Calculated properties

| Formula | System | Theory | Remark | Ground-state Bader charge of O [e] | Final-state partial charge on O from Bader analysis, including the charge of the core hole [e] |
|---|---|---|---|---|---|
| hydroxylated wurtzite ZnO(0001) (5.6 bridging OH/nm²) | surface O atom (bonded to 2 Zn, and to Sn of the adsorbate; 0.2 Å above the adsorbate-free surface's top heavy atom) beside the adsorbed product of the step O-H* + Sn(OMe)4 → O-Sn(OMe)3* + MeOH, 0.92 nm⁻² coverage | r2SCAN on r2SCAN+rVV10 geometries | the slab has an unscreened polarization field; the product may have lower forms | -1.25 | -0.78 |